DFT results

the reaction MoOBr3* → MoOBr2* + Br* on Si-terminated tetragonal MoSi2(112) | RPBE//rev-vdW-DF2 (remark: this method puts whole depositions too far uphill) | ΔE_rxn (species adsorbed separately): -0.74 eV
Si(110), with one F on each top Si atom, etch step (*Si)SiF3 + HF(g) → *SiH + SiF4(g) (HF breaking the last Si-Si back bond; once the site has reacted with 2 F2), 1.25 nm² cell | transition-state theory on r²SCAN+rVV10 (remark: this method missed its lab check on barriers; a higher saddle may lie on the way; a lower path may exist) | log10(r/s⁻¹) for barrier crossing per vacant site from the gas at 1 Torr and 25 °C: -22.1 | log10(r/s⁻¹) for barrier crossing per vacant site from the gas at 1 Torr and 250 °C: -11.6 | log10(r/s⁻¹) for barrier crossing per vacant site from the gas at 1 Torr and 600 °C: -5.9 | log₁₀ of the surface reaction rate constant k (s⁻¹) from the adsorbed state at 25 °C: -17.2 | log₁₀ of the surface reaction rate constant k (s⁻¹) from the adsorbed state at 250 °C: -5.0 | log₁₀ of the surface reaction rate constant k (s⁻¹) from the adsorbed state at 600 °C: 1.5
Hf-N scission by HF at an oxidized Hf nitride surface (aqueous, cluster model Hf(OH)3-NH2), plus 3 explicit H2O, etchant conc. 1 M, route beginning with attachment of the incoming group to the metal | ωB97M-V/C-PCM//B3LYP-D4 (remark: this method missed its lab check; the metal has fewer neighbors than in many solids, so may react far more easily than its film; the metal may hold too few waters; ωB97M-V's barriers on metals are below measured ones) | Gibbs free energy barrier at 25 °C (largest rise from the reactants or any preceding minimum): 69.0 kJ mol⁻¹ | log10 of the Eyring rate constant per bond (s⁻¹) at 25 °C and 1 M etchant: 0.7
zinc oxide, C diffusing interstitially, path: the lowest for long-range travel within one plane, charge +4 | DFT-PBEsol (remark: not checked against measurements) | migration barrier: 1.42 eV
gas-phase dissociation CoCp(OH2) → CoCp + H2O | B2GP-PLYP-D3(BJ)//ωB97X-D3(BJ) (remark: not checked against measurements) | 0 K bond dissociation energy: 0.86 eV
wurtzite GaN containing 33.3 at.% lanthanum relative to total cations, zero external stress, random alloy modelled by one Ga32La16N48 SQS | DFT-PBEsol (remark: not checked against measurements) | √(C33^D/ρ): 5.72 km/s
gas-phase electron-impact dissociative ionization e + AlH3(PH3) → AlH2(PH3)⁺ + H + 2e | B2GP-PLYP-D3(BJ)//ωB97X-D3(BJ) (remark: not checked against measurements) | thermochemical threshold Eth(0 K): 9.33 eV
Al2Ca [Fd-3m], interstitial Ca, having pushed one Al off its site | r²SCAN + dilute-defect thermodynamics (remark: not checked against measurements) | effective E_f of the defect in stoichiometric material at low T: 4.51 eV
F-terminated m-HfO2(-111) (18.3 F nm⁻²), Si atom (bonded to 2 N and 2 C) of intact adsorbed SiMe2(NMe2)2, at a coverage of 0.76/nm² | PBEsol ΔSCF on r²SCAN+rVV10 geometries (remark: not checked against measurements; the surface is metastable, as it has a lower form; a bond of the surface opens) | Si 2p3/2 BE shift vs. Si bonded to 2 N and 2 C in Me2Si(NMe2)2(g): 2.89 eV
cyclo[CH2CH2CH2CHCHCH]* → chd* + H* on W(110), chd: 1,3-cyclohexadiene | harmonic transition-state theory on optB88-vdW//rev-vdW-DF2 (remark: the same calculation in rev-vdW-DF2 missed its lab check on barriers) | lg(k_fwd/s⁻¹) at 200 °C: 10.2 | lg(k_fwd/s⁻¹) at 300 °C: 10.7 | lg(k_fwd/s⁻¹) at 400 °C: 11.0 | log₁₀(k_−1/s⁻¹), reverse step, per site with θ = 1 for each reacting adsorbate, T = 300 °C: 5.8
TiN(001)/m-HfO2(010)/TiN(001) (+3.7 O/nm²), O atom (bonded to 1 Nb at 1.80 Å and 1 Ti at 1.97 Å with an angle of 122°; bonded to the added Nb; 1.9 Å into the monoclinic HfO2(010) from the electrode's outer plane) at Nb on Hf's site (2.9 Å into the monoclinic HfO2(010) from the electrode's outer plane) in a stack | r²SCAN ΔSCF (remark: atoms' shifts narrowly missed their lab check; one small model of the interface) | O 1s CLS vs. the same atom with the defect absent: 0.47 eV
isolated neutral Ar–Rb diatomic system, lowest electronic state found, relative to the separated-atom limit | scalar-relativistic Hartree-Fock (remark: not checked against measurements) | E_int at R = 1.8 Å: 12.12 eV | E_int at R = 2 Å: 6.476 eV | E_int at R = 2.2 Å: 3.420 eV | E_int at R = 2.4 Å: 1.806 eV | E_int at R = 2.6 Å: 0.969 eV | E_int at R = 2.8 Å: 0.542 eV
the gas-phase dissociative ionization e⁻ + GaClBr → GaCl⁺ + Br + 2 e⁻ | CCSD(T)//ωB97X-D3(BJ) (remark: not checked against measurements) | thermochemical threshold Eth(0 K): 11.35 eV
Pd/1T-SnS2 monolayer with one upper-face S monovacancy (one Pd atom, no substrate) | HSE06+rVV10 on r²SCAN+rVV10 geometries (remark: not checked against measurements) | permeation barrier across the sheet, referenced to the lowest-energy site: 1.44 eV
interstitial C at the asymmetric 70° grain boundary (10 -6 -4 1)/(8 -6 -2 -9) in hcp Ru, site ranked 49 of 94 from the most stable by a learned potential, 0.99 solute atoms per nm² | DFT-PBEsol (remark: not checked against measurements) | binding energy relative to the solute's most stable bulk Ru site, negative when bound: -0.42 eV
RP-structured Ba2HfO4, (001) epilayer with 0% biaxial strain, sp. gr. I4/mmm | r²SCAN+rVV10 (remark: not checked against measurements) | strain energy with respect to the stress-free structure: 0.0 meV per formula unit | mean in-plane stress (positive for tension): 0.0 GPa